Calculated properties

compound  space group  case  method  remark  result
cation–anion co-doped tetragonal ZrO2 (P42/nmc) with Y on 6.25% of cation sites and H on 3.12% of anion sites  -  stress-free, Zr30Y2O62H2 SQS supercell, one configuration  r2SCAN+rVV10  -  mean Born effective charge on Y atoms 3.95 e; mean Born effective charge on Zr atoms 5.42 e; mean Born effective charge on O atoms -2.72 e; mean Born effective charge on H atoms -0.97 e
initially bare Ru(10-10), after adsorbing 8.7 N per nm²  -  0.92 nm² cell  r2SCAN+rVV10  r2SCAN+rVV10's magnetism here may be an artefact; this method missed its lab check on level shifts  electronic work function 5.87 eV; ΔΦ relative to the unmodified surface 1.01 eV
bare Cu(111)  -  Cl atom (bonded to Ge, and to Cu of the surface; one of 2 alike) of intact adsorbed GeCl2, coverage 1.14 per nm²  RPBE ΔSCF on r2SCAN+rVV10 geometries  its lab check passed, but had no case like this; at best metastable, as a reacted form is lower  EB(Cl 2p3/2) (EF = 0, calibrated to one experimental line) 198.43 eV
single Au atom adsorbed on Mo(100)  -  -  PBEsol  the same calculation in r2SCAN+rVV10 missed its lab check on barriers; probably depends on the cell's size  energy barrier for the exchange mechanism with a surface atom 0.960 eV
gaseous ZnHPh  -  name: hydrido(phenyl)zinc  binary-encounter-Bethe (BEB) theory on G0W0 levels//ωB97X-D3(BJ)  this method missed its lab check  maximum of the total ionization cross section σ_ion(E) for electron collisions 17.4 Å²
gaseous NiH  -  name: nickel monohydride  binary-encounter-Bethe (BEB) theory on G0W0 levels//ωB97X-D3(BJ)  not checked against measurements  total electron impact ionisation cross-section at 8 eV 0.00209 Å²; total electron impact ionisation cross-section at 10 eV 0.157 Å²; total electron impact ionisation cross-section at 12 eV 0.508 Å²; total electron impact ionisation cross-section at 15 eV 1.15 Å²; total electron impact ionisation cross-section at 20 eV 2.03 Å²; total electron impact ionisation cross-section at 30 eV 3.14 Å²
fluorinated wz-ZnO(10-10), 11.9 F nm⁻²  -  ligand transfer F* + CH3COOH → CH3COO* + HF, which hands CH3COO to a top Zn atom (originally bonded to 4 F and 1 O), 1.34 nm² slab cell  transition-state theory on ωB97M-V//r2SCAN+rVV10  r2SCAN+rVV10 missed its lab check on barriers; a lower path may exist; the products lie above the transition state; the surface is metastable, as it has a lower form  log10 k_ads→TS (s⁻¹) at 150 °C, adsorbed state as reactant 5.9; log10 k_ads→TS (s⁻¹) at 250 °C, adsorbed state as reactant 7.3; log10 k_ads→TS (s⁻¹) at 350 °C, adsorbed state as reactant 8.1
diamond cubic Si  Fd-3m  Te(Si)–Al(Si) center, M_tot = 0 μ_B at q = +1, M_tot = 1 μ_B at q = 0  HISS  depends on the cell's size; such barriers missed their lab check, and real ones can be far lower  ΔEb for e⁻ capture (Marcus), initial charge state +1 0.01 eV